Computed values

## decomposition of surface-bound MoO₂I₂ to surface-bound MoO₂I and I on Mo(110) with 10.7 coadsorbed H atoms per nm², lateral cell area: 1.12 nm²
harmonic transition-state theory on optB88-vdW//rev-vdW-DF2 results
remark: the same calculation in rev-vdW-DF2 missed its lab check on clean surfaces' barriers; may be too fast, as any rise to the separated fragments isn't counted
log10 of the reactive sticking coefficient at 300 °C, neglecting site blocking by the layer: 0.0